Simulation summary

Within PBEsol on r2SCAN+rVV10 geometries, a freestanding rutile-type TiO$_{2}$ (P42/mnm) nanosheet with (001) faces and a thickness of 10 cation layers (2×2 in-plane cell, NH takes the place of 4 of the oxygen atoms per 84 Å² of each surface) (remark: not checked against measurements; these methods wrongly put other TiO2 phases below rutile) is found to have an energy relative to the bulk rutile (P42/mnm) phase and free NH3 and H2O at 0 K of 531.5 meV per cation.